{"compound": "orthorhombic ZrHfO4", "space_group": "No. 50", "system": "In on the Hf site, 1 in 4", "method": "PBEsol", "remark": "doubtful", "total spin magnetic moment of the cell [μB]": 0.493, "largest local magnetic moment (spin contribution) [μB]": 0.033}